Calculated properties

Formula; Space group; Method; Result
Ta5Si3B; #193; r²SCAN; "nearest neighbours (Ta–B) 2.29 Å; nearest neighbours (Ta–Ta) 2.63 Å; nearest neighbours (Ta–Si) 2.65 Å"
Ca2MgWO6; #87; r²SCAN; "nearest neighbours (W–O) 1.91 Å; nearest neighbours (Mg–O) 2.01 Å; nearest neighbours (Ca–O) 2.43 Å"
CsK4Cl5; Immm; r2SCAN+rVV10; "nearest neighbours (K–Cl) 3.08 Å; nearest neighbours (Cs–Cl) 3.22 Å"
ordered SrAg2Sb1.5As0.5; #115; r2SCAN+rVV10; "nearest neighbours (Ag–Sb) 2.67 Å; nearest neighbours (Ag–As) 2.77 Å; nearest neighbours (Sr–Sb) 3.50 Å"